Relaxed structures from a DFT study of interstitial Co at the perfect 60° dislocation in Si (Fd-3m)

They can include metastable forms and reference structures, such as a clean host or a free molecule. Learned potentials proposed many of the starting structures, and made any amorphous part.

The defect in the dipole's cell (CoSi576, net moment 1 μB), relaxed in r2SCAN:
577
Lattice="18.2425 -18.9558 -1.0481 21.6862 18.9558 0.6063 0 0 15.3992" pbc="T T T"
Si 23.839 -0.403 -0.205
Si 25.982 0.448 -0.23
Si 17.622 -2.756 -0.066
Si 19.851 -16.193 0.036
Si 22.13 -15.398 0.038
Si 22.251 -5.924 0.046
Si 15.474 -3.592 0.007
Si 22.09 -3.559 -0.041
Si 24.294 -2.744 -0.024
Si 15.499 -15.409 0.087
Si 22.286 -13.03 0.081
Si 24.557 -12.268 0.115
Si 17.855 -12.24 0.101
Si 17.893 -9.883 0.115
Si 24.596 -9.873 0.108
Si 20.102 -9.082 0.086
Si 20.042 -6.719 0.052
Si 26.836 -6.647 0.112
Si 15.639 -5.944 0.09
Si 29.08 -3.295 0.114
Si 11.294 -3.179 0.146
Si 15.65 -13.064 0.152
Si 13.541 -9.143 0.185
Si 26.85 -9.072 0.163
Si 13.498 -6.826 0.151
Si 29.089 -5.749 0.17
Si 10.891 -0.93 0.333
Si 11.342 -9.87 0.353
Si 31.518 -2.552 0.354
Si 9.125 -6.145 0.485
Si 32.303 -0.231 0.511
Si 6.912 -6.793 0.604
Si 9.139 -3.859 0.591
Si 38.871 -0.426 0.588
Si 34.59 0.421 0.603
Si 34.966 2.765 0.746
Si 4.989 -2.75 0.763
Si 30.851 3.806 0.893
Si 33.035 6.783 0.901
Si 5.438 -0.415 0.981
Si 7.711 0.31 1.044
Si 1.199 0.417 1.014
Si 29.4 0.734 0.976
Si 30.837 6.098 0.991
Si 8.405 2.619 1.138
Si 28.603 9.855 1.134
Si 28.744 2.962 1.19
Si 10.845 3.292 1.339
Si 10.844 5.745 1.293
Si 26.475 6.756 1.269
Si 13.086 9.066 1.308
Si 26.416 9.089 1.273
Si 24.301 13.064 1.347
Si 24.477 3.573 1.427
Si 17.677 5.921 1.419
Si 24.311 5.925 1.363
Si 13.096 6.639 1.352
Si 19.89 6.716 1.413
Si 19.835 9.08 1.393
Si 15.335 9.886 1.364
Si 22.049 9.878 1.366
Si 22.093 12.239 1.398
Si 15.374 12.29 1.365
Si 17.653 13.043 1.417
Si 24.455 15.416 1.427
Si 15.623 2.73 1.483
Si 22.32 2.748 1.505
Si 17.83 3.554 1.496
Si 17.813 15.415 1.474
Si 20.116 16.199 1.491
Si 27.363 -0.272 1.626
Si 13.973 -0.454 1.671
Si 20.538 -0.409 1.706
Si 16.111 0.392 1.652
Si 22.717 0.404 1.698
Si 18.749 -3.564 1.876
Si 25.544 -3.494 1.924
Si 14.372 -2.804 1.926
Si 20.93 -2.757 1.86
Si 16.532 -16.226 1.993
Si 18.77 -15.393 1.965
Si 18.939 -13.033 2.015
Si 21.176 -12.234 2.005
Si 21.222 -9.866 2.01
Si 16.799 -9.09 2.045
Si 23.459 -9.077 2.022
Si 16.736 -6.738 2.016
Si 23.419 -6.696 1.98
Si 18.918 -5.923 1.968
Si 25.654 -5.879 2.013
Si 27.788 -2.607 1.974
Si 14.59 -12.25 2.086
Si 14.616 -9.915 2.106
Si 27.976 -9.916 2.106
Si 30.226 -6.606 2.124
Si 12.431 -6.187 2.128
Si 12.361 -3.905 2.05
Si 32.51 -5.847 2.242
Si 10.236 -9.161 2.313
Si 32.629 -3.45 2.284
Si 10.226 -6.861 2.372
Si 34.985 -2.739 2.373
Si 31.295 0.693 2.427
Si 35.541 -0.42 2.527
Si 37.804 0.39 2.506
Si 5.864 -5.972 2.553
Si 8.119 -2.953 2.552
Si 5.934 -3.643 2.656
Si 33.988 3.627 2.703
Si 10.843 -0.896 2.778
Si 31.79 2.946 2.796
Si 34.074 5.955 2.793
Si 2.217 -0.401 2.937
Si 8.565 -0.671 2.965
Si 4.497 0.404 2.959
Si 4.968 2.743 3.01
Si 29.737 6.806 2.959
Si 29.703 9.112 3.028
Si 7.31 3.467 3.067
Si 7.427 5.859 3.097
Si 27.707 3.624 3.215
Si 27.589 5.97 3.167
Si 9.714 6.603 3.195
Si 11.963 9.913 3.213
Si 25.321 9.912 3.191
Si 25.346 12.244 3.249
Si 12.151 2.628 3.317
Si 14.287 5.883 3.296
Si 21.013 5.922 3.34
Si 16.519 6.706 3.33
Si 23.202 6.723 3.288
Si 16.476 9.09 3.299
Si 23.141 9.079 3.28
Si 18.717 9.874 3.317
Si 18.763 12.244 3.339
Si 21.009 13.033 3.335
Si 18.996 2.756 3.439
Si 25.587 2.778 3.357
Si 14.396 3.5 3.372
Si 21.182 3.562 3.411
Si 21.183 15.393 3.407
Si 23.431 16.222 3.382
Si 12.687 0.309 3.499
Si 17.22 -0.418 3.618
Si 23.976 -0.388 3.616
Si 19.383 0.407 3.6
Si 26.171 0.475 3.563
Si 22.107 -3.549 3.801
Si 17.628 -2.761 3.789
Si 24.324 -2.738 3.814
Si 19.831 -16.195 3.88
Si 15.487 -15.422 3.931
Si 22.113 -15.394 3.884
Si 22.279 -13.027 3.928
Si 17.851 -12.245 3.949
Si 20.104 -9.08 3.933
Si 20.049 -6.715 3.895
Si 15.638 -5.951 3.944
Si 22.262 -5.917 3.89
Si 15.483 -3.597 3.851
Si 11.217 -2.997 3.859
Si 15.643 -13.069 3.991
Si 24.551 -12.264 3.961
Si 17.893 -9.885 3.962
Si 24.595 -9.871 3.955
Si 26.85 -9.071 4.011
Si 26.839 -6.645 3.961
Si 29.09 -5.754 4.023
Si 29.084 -3.304 3.965
Si 13.546 -9.176 4.062
Si 13.511 -6.867 4.055
Si 11.342 -9.899 4.204
Si 31.514 -2.63 4.214
Si 9.133 -6.097 4.323
Si 32.145 -0.316 4.34
Si 6.923 -6.77 4.444
Si 9.133 -3.799 4.415
Si 38.815 -0.426 4.421
Si 34.455 0.417 4.421
Si 5.01 -2.752 4.631
Si 34.949 2.748 4.599
Si 33.027 6.75 4.749
Si 1.144 0.419 4.85
Si 30.821 3.794 4.783
Si 5.542 -0.428 4.88
Si 30.814 6.088 4.863
Si 7.884 0.288 4.986
Si 8.441 2.625 4.999
Si 28.608 9.875 4.976
Si 10.852 5.752 5.147
Si 26.45 6.822 5.054
Si 26.405 9.139 5.087
Si 28.724 2.969 5.228
Si 10.862 3.301 5.198
Si 24.312 5.933 5.203
Si 13.101 6.643 5.203
Si 13.088 9.069 5.158
Si 19.831 9.086 5.244
Si 15.341 9.877 5.219
Si 22.048 9.881 5.214
Si 15.384 12.272 5.224
Si 24.305 13.058 5.2
Si 15.611 2.731 5.327
Si 22.314 2.754 5.341
Si 17.824 3.552 5.341
Si 24.468 3.577 5.273
Si 17.672 5.922 5.268
Si 19.886 6.718 5.262
Si 22.09 12.242 5.252
Si 17.659 13.028 5.275
Si 17.826 15.393 5.339
Si 24.465 15.414 5.291
Si 20.111 16.192 5.345
Si 13.839 -0.499 5.491
Si 20.566 -0.407 5.521
Si 16.003 0.381 5.482
Si 22.739 0.411 5.488
Si 27.248 -0.325 5.607
Si 18.756 -3.566 5.724
Si 20.938 -2.756 5.701
Si 16.52 -16.228 5.842
Si 18.762 -15.4 5.816
Si 23.411 -6.704 5.83
Si 18.927 -5.925 5.815
Si 12.288 -3.735 5.812
Si 25.533 -3.508 5.776
Si 14.374 -2.807 5.762
Si 27.778 -2.64 5.833
Si 18.932 -13.039 5.866
Si 14.601 -12.269 5.938
Si 21.171 -12.239 5.856
Si 21.218 -9.871 5.859
Si 16.803 -9.09 5.893
Si 23.455 -9.084 5.871
Si 16.744 -6.736 5.864
Si 12.384 -6.06 5.943
Si 25.645 -5.89 5.864
Si 14.632 -9.944 5.964
Si 27.974 -9.915 5.955
Si 30.223 -6.611 5.979
Si 32.511 -5.869 6.1
Si 32.631 -3.484 6.143
Si 10.242 -9.144 6.151
Si 10.22 -6.841 6.21
Si 34.974 -2.748 6.222
Si 35.471 -0.416 6.348
Si 37.756 0.391 6.347
Si 31.374 0.653 6.31
Si 29.083 0.889 6.34
Si 5.883 -5.967 6.406
Si 8.184 -2.951 6.424
Si 5.982 -3.636 6.517
Si 34.007 3.633 6.561
Si 34.081 5.958 6.646
Si 31.822 2.939 6.655
Si 2.163 -0.397 6.764
Si 4.437 0.414 6.766
Si 4.958 2.745 6.847
Si 29.719 6.839 6.815
Si 8.774 -0.729 6.921
Si 7.305 3.479 6.905
Si 7.423 5.866 6.939
Si 29.706 9.141 6.877
Si 27.568 3.9 7.019
Si 27.504 6.18 7.002
Si 9.711 6.607 7.043
Si 25.328 9.906 7.044
Si 14.286 5.875 7.148
Si 23.204 6.728 7.132
Si 23.143 9.083 7.127
Si 11.961 9.91 7.064
Si 25.361 12.241 7.099
Si 12.156 2.596 7.176
Si 25.563 2.79 7.208
Si 14.396 3.489 7.226
Si 21.015 5.922 7.185
Si 16.518 6.702 7.185
Si 16.475 9.086 7.157
Si 18.714 9.873 7.176
Si 18.757 12.245 7.204
Si 21.001 13.034 7.191
Si 23.409 16.22 7.23
Si 18.992 2.755 7.282
Si 21.177 3.56 7.254
Si 21.164 15.395 7.266
Si 17.215 -0.415 7.423
Si 12.754 0.282 7.422
Si 19.388 0.406 7.412
Si 25.953 0.434 7.436
Si 23.81 -0.4 7.47
Si 22.091 -3.559 7.648
Si 17.621 -2.756 7.629
Si 19.833 -16.2 7.729
Si 22.118 -15.403 7.733
Si 20.042 -6.721 7.747
Si 22.251 -5.925 7.739
Si 15.473 -3.592 7.704
Si 24.295 -2.739 7.657
Si 15.49 -15.426 7.791
Si 22.279 -13.034 7.777
Si 24.551 -12.272 7.812
Si 17.848 -12.246 7.8
Si 17.89 -9.887 7.812
Si 24.592 -9.878 7.806
Si 20.1 -9.084 7.783
Si 13.498 -6.826 7.848
Si 26.83 -6.653 7.812
Si 15.639 -5.944 7.787
Si 29.068 -3.313 7.823
Si 11.297 -3.178 7.846
Si 15.642 -13.075 7.85
Si 13.543 -9.143 7.881
Si 26.846 -9.078 7.861
Si 29.081 -5.764 7.877
Si 11.345 -9.875 8.049
Si 10.896 -0.929 8.033
Si 31.5 -2.644 8.055
Si 9.127 -6.14 8.184
Si 32.176 -0.344 8.25
Si 6.914 -6.788 8.304
Si 9.142 -3.855 8.29
Si 38.769 -0.413 8.283
Si 34.456 0.413 8.3
Si 4.991 -2.754 8.461
Si 34.955 2.741 8.456
Si 30.822 3.828 8.621
Si 33.035 6.776 8.593
Si 5.443 -0.418 8.678
Si 7.715 0.308 8.742
Si 1.135 0.414 8.713
Si 30.826 6.119 8.705
Si 28.983 0.954 8.759
Si 8.407 2.618 8.835
Si 28.6 9.863 8.836
Si 28.629 3.208 8.922
Si 10.847 3.29 9.037
Si 10.845 5.743 8.991
Si 26.422 6.848 8.966
Si 13.085 9.061 9.007
Si 26.39 9.155 8.972
Si 24.305 13.053 9.045
Si 24.441 3.584 9.119
Si 17.679 5.922 9.118
Si 24.291 5.939 9.06
Si 13.097 6.636 9.05
Si 19.893 6.714 9.111
Si 19.837 9.079 9.094
Si 15.337 9.877 9.079
Si 22.051 9.877 9.064
Si 22.094 12.236 9.097
Si 15.371 12.277 9.094
Si 17.646 13.044 9.139
Si 24.458 15.407 9.125
Si 15.626 2.73 9.181
Si 22.291 2.755 9.196
Si 17.833 3.554 9.193
Si 17.79 15.421 9.218
Si 20.091 16.2 9.211
Si 16.119 0.393 9.348
Si 13.979 -0.453 9.369
Si 20.502 -0.413 9.387
Si 27.157 -0.299 9.395
Si 22.665 0.408 9.367
Si 18.745 -3.567 9.571
Si 25.509 -3.505 9.617
Si 14.375 -2.803 9.625
Si 20.926 -2.758 9.55
Si 16.531 -16.22 9.698
Si 18.77 -15.396 9.662
Si 18.936 -13.033 9.713
Si 21.173 -12.238 9.702
Si 21.217 -9.87 9.707
Si 16.795 -9.095 9.742
Si 23.452 -9.085 9.719
Si 16.732 -6.742 9.713
Si 23.404 -6.705 9.676
Si 18.916 -5.927 9.664
Si 25.634 -5.894 9.71
Si 12.364 -3.904 9.749
Si 27.741 -2.625 9.671
Si 14.579 -12.261 9.783
Si 14.61 -9.923 9.802
Si 27.967 -9.93 9.805
Si 30.203 -6.634 9.831
Si 12.435 -6.186 9.827
Si 10.239 -9.157 10.009
Si 32.483 -5.854 9.968
Si 32.544 -3.453 10.029
Si 31 0.7 10.001
Si 10.229 -6.858 10.07
Si 34.913 -2.728 10.115
Si 37.719 0.402 10.232
Si 5.865 -5.97 10.254
Si 8.123 -2.951 10.251
Si 35.4 -0.389 10.26
Si 5.938 -3.642 10.355
Si 33.972 3.594 10.406
Si 10.849 -0.897 10.478
Si 31.763 2.885 10.502
Si 34.057 5.934 10.488
Si 2.207 -0.404 10.615
Si 4.491 0.401 10.646
Si 8.571 -0.67 10.663
Si 4.963 2.739 10.703
Si 29.726 6.822 10.67
Si 29.704 9.126 10.733
Si 7.307 3.462 10.763
Si 7.422 5.852 10.793
Si 27.583 3.814 10.892
Si 27.528 6.114 10.869
Si 9.71 6.594 10.892
Si 11.956 9.894 10.912
Si 25.316 9.921 10.917
Si 12.153 2.627 11.017
Si 14.289 5.881 10.996
Si 21.009 5.921 11.044
Si 16.522 6.7 11.035
Si 23.195 6.728 10.993
Si 16.48 9.083 11.008
Si 23.138 9.082 10.983
Si 18.72 9.867 11.022
Si 18.767 12.238 11.046
Si 25.346 12.249 10.96
Si 21.012 13.03 11.036
Si 18.991 2.754 11.14
Si 25.535 2.804 11.056
Si 14.4 3.498 11.072
Si 21.174 3.562 11.116
Si 21.186 15.39 11.105
Si 23.435 16.214 11.08
Si 12.694 0.308 11.198
Si 17.22 -0.419 11.32
Si 23.835 -0.398 11.307
Si 19.382 0.406 11.303
Si 25.975 0.473 11.27
Si 22.09 -3.555 11.499
Si 17.631 -2.763 11.489
Si 24.297 -2.739 11.512
Si 19.835 -16.196 11.575
Si 22.114 -15.399 11.58
Si 15.576 -15.332 11.641
Si 22.272 -13.036 11.626
Si 20.111 -9.071 11.633
Si 20.046 -6.711 11.595
Si 15.639 -5.952 11.644
Si 22.255 -5.92 11.59
Si 15.485 -3.598 11.551
Si 11.22 -2.997 11.56
Si 15.676 -13.004 11.696
Si 24.541 -12.281 11.659
Si 17.878 -12.212 11.65
Si 17.903 -9.863 11.662
Si 24.574 -9.896 11.654
Si 26.822 -9.113 11.71
Si 26.782 -6.709 11.661
Si 29.011 -5.855 11.723
Si 28.932 -3.457 11.661
Si 13.546 -9.178 11.761
Si 13.512 -6.868 11.754
Si 11.341 -9.9 11.9
Si 31.231 -2.718 11.904
Si 9.135 -6.097 12.023
Si 6.924 -6.765 12.147
Si 9.134 -3.798 12.115
Si 30.785 -0.397 12.071
Si 38.829 -0.429 12.095
Si 5.015 -2.752 12.328
Si 34.688 0.644 12.287
Si 35.053 2.932 12.338
Si 33.025 6.749 12.446
Si 1.153 0.419 12.529
Si 30.829 3.778 12.47
Si 5.543 -0.427 12.569
Si 30.819 6.076 12.559
Si 7.885 0.288 12.68
Si 8.44 2.624 12.697
Si 28.697 3.01 12.731
Si 28.606 9.881 12.683
Si 10.85 5.748 12.846
Si 26.443 6.832 12.814
Si 26.404 9.147 12.822
Si 10.862 3.299 12.897
Si 24.302 5.943 12.913
Si 13.1 6.639 12.902
Si 13.086 9.063 12.859
Si 19.835 9.078 12.947
Si 15.337 9.876 12.924
Si 22.05 9.877 12.919
Si 15.377 12.275 12.931
Si 24.309 13.057 12.911
Si 15.612 2.729 13.031
Si 17.827 3.546 13.048
Si 24.448 3.59 12.985
Si 17.674 5.916 12.973
Si 19.888 6.712 12.968
Si 22.096 12.239 12.951
Si 17.655 13.03 12.973
Si 17.821 15.399 13.035
Si 24.472 15.413 12.99
Si 20.113 16.19 13.039
Si 22.301 2.754 13.053
Si 13.842 -0.5 13.194
Si 20.547 -0.409 13.243
Si 27.037 -0.379 13.249
Si 16.008 0.38 13.188
Si 22.712 0.411 13.224
Si 28.992 0.752 13.174
Si 32.577 0.602 13.26
Si 18.754 -3.568 13.428
Si 20.935 -2.758 13.408
Si 18.789 -15.391 13.52
Si 23.396 -6.715 13.533
Si 18.926 -5.927 13.518
Si 12.289 -3.738 13.513
Si 25.49 -3.532 13.485
Si 14.375 -2.809 13.463
Si 27.715 -2.666 13.536
Si 16.556 -16.209 13.55
Si 18.942 -13.031 13.567
Si 14.589 -12.273 13.644
Si 21.178 -12.238 13.557
Si 21.215 -9.872 13.561
Si 16.799 -9.092 13.596
Si 23.45 -9.092 13.573
Si 16.742 -6.737 13.566
Si 12.384 -6.064 13.643
Si 25.624 -5.911 13.567
Si 14.625 -9.946 13.667
Si 27.971 -9.92 13.656
Si 30.212 -6.617 13.674
Si 10.24 -9.151 13.85
Si 32.495 -5.821 13.782
Si 32.573 -3.403 13.811
Si 10.218 -6.847 13.909
Si 34.972 -2.707 13.896
Si 5.882 -5.964 14.109
Si 8.183 -2.951 14.124
Si 35.654 -0.411 14.104
Si 37.889 0.394 14.062
Si 5.981 -3.633 14.219
Si 31.748 2.775 14.319
Si 33.931 3.63 14.275
Si 2.179 -0.395 14.447
Co 30.796 0.536 14.401
Si 34.058 5.956 14.356
Si 4.447 0.415 14.457
Si 4.961 2.747 14.546
Si 29.728 6.826 14.509
Si 8.768 -0.728 14.621
Si 7.307 3.478 14.605
Si 7.422 5.864 14.64
Si 29.704 9.13 14.574
Si 27.652 3.74 14.709
Si 27.552 6.054 14.7
Si 9.711 6.604 14.743
Si 14.284 5.874 14.85
Si 23.205 6.728 14.847
Si 23.145 9.082 14.835
Si 11.961 9.906 14.764
Si 25.333 9.9 14.773
Si 25.364 12.239 14.815
Si 12.154 2.595 14.877
Si 25.574 2.783 14.897
Si 14.394 3.488 14.927
Si 21.018 5.918 14.895
Si 16.516 6.698 14.884
Si 16.476 9.081 14.854
Si 18.715 9.868 14.871
Si 18.762 12.238 14.893
Si 21.005 13.03 14.885
Si 23.418 16.224 14.923
Si 18.996 2.753 14.992
Si 21.182 3.557 14.971
Si 21.178 15.391 14.953
Si 17.217 -0.415 15.136
Si 12.75 0.28 15.123
Si 19.392 0.405 15.136
